Computed values

| compound | symmetry | theory | volume [A^3/atom] |
|---|---|---|---|
| AlB<sub>7</sub>P<sub>8</sub> | Imm2, no. 44 | PBE+D3(BJ) | 16.3 |
| hafnium zirconium titanium oxide HfZr<sub>2</sub>TiO<sub>8</sub> | P2, no. 3 | MACE-MPA-0 (machine-learned potential) | 14.0 |
| FePd (iron palladium) | P-6m2, no. 187 | rVV10 | 14.2 |
| CuSbSe2 | P3m1 | DFT-PBE | 26.6 |